Calculated properties

PET-MAD-S 1.6 (machine-learned potential) predicts that HfSiC2 (Cm, #8) has a heat of formation of -0.18 eV atom⁻¹.
PET-OMat-S (machine-learned potential) gives MgBe3S3Se (R3m, #160) a heat of formation of -0.98 eV atom⁻¹.
DFT (PBEsol) gives AlGa2In3Sb6 (P3m1, #156) (P3m1-ordered, unlike-pair fraction 25%) a heat of formation of -0.07 eV atom⁻¹.
DFT (PBEsol) gives Ag3Na3O2I2 (P-4m2, #115) a heat of formation of -0.77 eV atom⁻¹.
DFT (PBE) gives InGaAl2P4 (P-4m2) a heat of formation of -0.46 eV atom⁻¹.
MACE-MPA-0 (machine-learned potential) gives Sn4MgBa3O12 (Pmm2, #25) a heat of formation of -2.21 eV atom⁻¹.
DFT (PBE) gives BiInLa (I4_1md, #109) a heat of formation of -0.48 eV atom⁻¹.
DFT (PBEsol) gives ordered Cd0.5Zn0.5O (P3m1, #156) a heat of formation of -1.20 eV atom⁻¹.